Simulation summary

Crystal; Symmetry; Case; Theory; Remark; Result; measured
ordered In₀.₂₅Al₀.₇₅As₀.₇₅Sb₀.₂₅; Ima2, orthorhombic; lattice parameters set to GaAl₃As₃Sb values; PBE; -; CBM effective mass 0.15 m₀; -
FePd; R3̄m, rhombohedral; -1% (101̄0) biaxial strain; WC; -; "DOS within ~0.2 eV of E_F 0.939 states/eV per atom; avg. Fermi velocity v_F 3.644 10⁵ m/s; spin polarization near E_F -69.57 %; maximum atom-resolved spin moment 2.960 μB"; unstrained FePd (CuAuI type, P4/mmm): ordered moment 2.85 μB (for Fe)
HfO₂; -; 2D sheet; LDA; -; CBM effective mass 1.47 m₀; -
vacancy-ordered double perovskite Cs₂ZrI₆; -; -; HSE06@PBE; -; computed band gap E_g 2.91 eV; -
W2MoSi6; C2/m; +2.4% uniaxial strain along [001], other dimensions held; PBE; doubtful; DOS within ~0.2 eV of E_F 0.096 states/eV per atom; -
AgCuNiSn; Pmm2, orthorhombic; +3% axial strain in the [001] direction; PBE; -; cell volume per atom 15.8 Å3/atom; -
orthorhombic Cu₂GeSe₃; Imm2, orthorhombic; -; PBEsol; -; "a-axis length 3.987 Å; length of lattice vector b 11.68 Å; c-axis length 5.488 Å; calculated density 5.674 g/cm3; average nearest-neighbour interatomic distance 2.378 Å"; a = 5.589, c = 5.485 Å (298 K, on the paper's own axes), density 5.57 g/cm³
TiSiO₄; C2, monoclinic; -; optB88-vdW; -; hole conductivity effective mass (directional harmonic mean) 2.204 m₀; -